Calculated properties

We ran r2SCAN+rVV10//rev-vdW-DF2 on cyclo[CH(CH2CH3)CH2CH2CH2CH2] adsorbed on Ni(111) (remark: the same calculation in rev-vdW-DF2 missed its lab check on binding energies) and found that its G<sub>ads</sub> (harmonic), 10 Pa, 200 °C is 0.32 eV, its G<sub>ads</sub> (harmonic), 10 Pa, 300 °C is 0.57 eV and its G<sub>ads</sub> (harmonic), 10 Pa, 400 °C is 0.82 eV.
We ran RPBE on interstitial H at the Σ7 (321)[-111] symmetric tilt grain boundary in CsCl-type NiAl (1.09 solute atoms per nm²) (remark: not checked against measurements) and found that its E<sub>seg</sub> at the most stable site vs. the same site type in bulk NiAl (negative if bound) is -0.47 eV.
When antipolar o-ZrO<sub>2</sub> (Pbca) containing 12.5 cation% Ce in successively filled adjacent cation layers perpendicular to [010] of the polar phase (fully relaxed Zr<sub>28</sub>Ce<sub>4</sub>O<sub>64</sub> supercell) is calculated with LDA, the shortest axis of the pseudocubic unit cell is 5.049 Å, the pseudocubic lattice parameter b<sub>pc</sub>, with a<sub>pc</sub> ≤ b<sub>pc</sub> ≤ c<sub>pc</sub> is 5.085 Å and the longest pseudocubic lattice parameter is 5.236 Å.
We ran r2SCAN+rVV10 on OH-bearing a-InGaZnO<sub>4</sub> + 3.4 HF(ads)/nm² in a rearranged geometry (1.16 nm² slab cell) (remark: a rebuilt layer, which a real surface needn't reach; one patch of a glass that a learned potential made) and found that its q_H from Bader charge analysis, averaged over added H with 1 O in the first coordination shell is 0.65 e and its ⟨d(H–O)⟩ for added H bonded to 1 O is 1.002 Å.
When the reaction ZnCl* → Zn* + Cl* on W(110) is calculated with harmonic transition-state theory on rev-vdW-DF2 (remark: this method missed its lab check on barriers; the saddle is mainly another motion than the bond's breaking), the log10 k<sub>fwd</sub> (s⁻¹) at 200 °C is 12.0, the log10 k<sub>fwd</sub> (s⁻¹) at 300 °C is 12.0, the log10 k<sub>fwd</sub> (s⁻¹) at 400 °C is 12.1 and the log10(k<sub>rev</sub>/s⁻¹) at 300 °C, per site at unit coverages is 7.9.
We ran r²SCAN on slip along [010] on the (001) plane of platinum monogermanide (Pnma, no. 62) (slip between adjacent atomic layers 1.07 Å apart, cell setting with b < a < c) and found that its Burgers vector magnitude of the slip is 3.714 Å.
We ran r2SCAN-D4/SMD//B3LYP-D4 on the aqueous cleavage of the Ge-O bond of GeCl2(OH)-OGeH3 (a cluster model of GeO2) by OH⁻ (3 further explicit waters, etchant at 1 mol/L, associative path) (remark: this method missed its lab check) and found that its Gibbs energy of activation at 25 °C taken as the largest increase from the reactants or any preceding minimum is 40.2 kJ/mol and its log10 of the pseudo-first-order Eyring rate constant per bond in s⁻¹ at 25 °C and 1 mol/L etchant is 5.7.
When adsorbed WOCl<sub>4</sub> + adsorbed H → adsorbed WOCl<sub>3</sub> + adsorbed HCl on Si-terminated tetragonal WSi<sub>2</sub>(112) is calculated with harmonic transition-state theory on optB88-vdW//rev-vdW-DF2 (remark: the same calculation in rev-vdW-DF2 missed its lab check on barriers; the saddle is only one stage's, and another may be higher; a lower path, on which other bonds change too, may exist; the barrier may be far too high, as the path may not begin at the reactant's lowest pose; DFT didn't follow the whole path), the common logarithm of the rate constant of the forward reaction in s⁻¹ per site, at 200 °C and unit coverages is -8.1, the common logarithm of the rate constant of the forward reaction in s⁻¹ per site, at 300 °C and unit coverages is -4.4 and the common logarithm of the rate constant of the forward reaction in s⁻¹ per site, at 400 °C and unit coverages is -1.8.